Computed values

According to r2SCAN, AsNbP3W (Cm) has a density of states within about 0.2 eV of the Fermi level of 0.384 states/eV per atom.

According to LDA, ordered Sn0.5Ge0.25Si0.25 (Pmm2) (uniaxially strained by -0.5% along [001]) (remark: doubtful) has a density of states within about 0.2 eV of the Fermi level of 0.082 states/eV per atom.

At the r2SCAN level, SrTi2ZrO6 (P4/mmm) (at 12 GPa) shows a density of states within about 0.2 eV of the Fermi level of 0.451 states/eV per atom.

At the PBE level, CSZr (C2/m) (biaxially strained by -1% in the (001) plane) shows a density of states within about 0.2 eV of the Fermi level of 0.266 states/eV per atom, an energy relative to the unstrained cell of 2.153 meV/atom and a mean in-plane stress, positive in tension of -1.933 GPa.

At the PBEsol level, NiPdSn2 (Pmc21) shows a density of states within about 0.2 eV of the Fermi level of 0.305 states/eV per atom.

According to PBEsol, ordered W0.5Mo0.5 (Cmmm) (in the TaMo lattice) has a density of states within about 0.2 eV of the Fermi level of 0.544 states/eV per atom and a mean Fermi velocity of 7.266 10⁵ m/s.

At the BLYP level, Ru2GeSi (P4/mmm) (at 8 GPa) (remark: doubtful) shows a density of states within about 0.2 eV of the Fermi level of 0.174 states/eV per atom.

According to LAK, N4Nb2TaZr (P3m1) (biaxially strained by +1.2% in the (0001) plane) has a density of states within about 0.2 eV of the Fermi level of 0.248 states/eV per atom.

According to PBE, Br2ClPSc2 (Pmmm) (biaxially strained by +1% in the (010) plane) has a density of states within about 0.2 eV of the Fermi level of 0.340 states/eV per atom, an energy relative to the unstrained cell of 2.121 meV/atom and a mean in-plane stress, positive in tension of 1.416 GPa.

At the TPSS level, NiSbSe4 (P2/m) (biaxially strained by +2.25% in the (001) plane) shows a density of states within about 0.2 eV of the Fermi level of 0.465 states/eV per atom.

According to WC, RuSn2 (I4/mcm) (under an applied pressure of 5 GPa) has a density of states within about 0.2 eV of the Fermi level of 0.631 states/eV per atom.

At the LAK level, ordered Cd3Sb1.5As0.5 (R-3m) shows a density of states within about 0.2 eV of the Fermi level of 0.260 states/eV per atom.

According to LDA, GeIrNi (P63/mmc) has a density of states within about 0.2 eV of the Fermi level of 0.513 states/eV per atom.

According to WC, PdPtSi2 (Pmn21) (in the PtNiSi2 lattice) has a density of states within about 0.2 eV of the Fermi level of 0.223 states/eV per atom.

According to PBE, Zn2AlSi (Fm-3m) (at 12 GPa) (remark: doubtful) has a density of states within about 0.2 eV of the Fermi level of 0.411 states/eV per atom and a mean Fermi velocity of 10.60 10⁵ m/s.

At the AM05 level, ordered W0.5Mo0.5Co (Cmmm) (in the TaMoCo2 lattice) shows a density of states within about 0.2 eV of the Fermi level of 0.751 states/eV per atom, a mean Fermi velocity of 4.091 10⁵ m/s and a largest spin moment on one atom of 0.000 μB.

According to PBE, MoCu (R-3m) has a density of states within about 0.2 eV of the Fermi level of 0.744 states/eV per atom and a mean Fermi velocity of 5.784 10⁵ m/s.

According to LDA, CoAg (R-3m) has a density of states within about 0.2 eV of the Fermi level of 1.200 states/eV per atom, a mean Fermi velocity of 3.112 10⁵ m/s, a spin polarisation near the Fermi level of -74.25 % and a largest spin moment on one atom of 1.641 μB.

At the PBE level, Ti3V2CN4 (R3m) (+1.8% shear strain between [0001] and [1-100]) shows a density of states within about 0.2 eV of the Fermi level of 0.484 states/eV per atom.

According to WC, ordered Sn0.25Si0.25Ge0.5 (P3m1) (uniaxially strained by +3% along [11-20]) has a density of states within about 0.2 eV of the Fermi level of 0.074 states/eV per atom.

According to revTPSS, AsInMo6 (Pm-3) has a density of states within about 0.2 eV of the Fermi level of 0.520 states/eV per atom.

At the PBE level, a sheet of NbMoS4 (-1% biaxial strain in its plane) shows a density of states within about 0.2 eV of the Fermi level of 0.498 states/eV per atom, an energy relative to the unstrained cell of 3.176 meV/atom and a mean in-plane stress, positive in tension of -1.515 N/m.

At the LAK level, PtCoCu2 (R3m) shows a density of states within about 0.2 eV of the Fermi level of 0.511 states/eV per atom, a mean Fermi velocity of 5.475 10⁵ m/s, a spin polarisation near the Fermi level of -42.55 % and a largest spin moment on one atom of 2.117 μB.

According to LAK, ordered Ru2As0.5P0.5 (P4mm) has a density of states within about 0.2 eV of the Fermi level of 0.928 states/eV per atom.

According to AM05, 4H-copper (P63/mmc) has a density of states within about 0.2 eV of the Fermi level of 0.318 states/eV per atom and a mean Fermi velocity of 10.07 10⁵ m/s.

At the LDA level, Al3FeNi3Zn (P4mm) shows a density of states within about 0.2 eV of the Fermi level of 0.570 states/eV per atom.

According to r2SCAN, rock-salt hafnium nitride (Fm-3m) has a density of states within about 0.2 eV of the Fermi level of 0.298 states/eV per atom and a mean Fermi velocity of 11.09 10⁵ m/s.

At the PBE+D3(BJ) level, TiSnS2Se2 (C2/m) shows a density of states within about 0.2 eV of the Fermi level of 0.289 states/eV per atom.

At the PBE+SOC level, GeNi2Zn (Fm-3m) (under an applied pressure of 6 GPa) shows a density of states within about 0.2 eV of the Fermi level of 0.446 states/eV per atom and a mean Fermi velocity of 6.710 10⁵ m/s.

According to vdW-DF, HfSi4Ti2Zr (Pmmm) has a density of states within about 0.2 eV of the Fermi level of 0.544 states/eV per atom.

According to r2SCAN, CHf2N (Pmmn) (biaxially strained by -2.4% in the (100) plane) has a density of states within about 0.2 eV of the Fermi level of 0.198 states/eV per atom.

At the PBE level, O6Pb2SbTa (P4/mmm) (under an applied pressure of 8 GPa) shows a density of states within about 0.2 eV of the Fermi level of 0.213 states/eV per atom.